According to r2SCAN+rVV10, Ca$_7$Bi$_3$N$_2$ (Cmmm) has a wavelength (dip in reflectance) of 700 nm and a reflectance (dip in reflectance) of 23 %. At the r2SCAN level, EuIn (P4/mmm) shows a log moment slope with log volume of 0.02 and a hydrostatic bulk modulus of 37.0 GPa.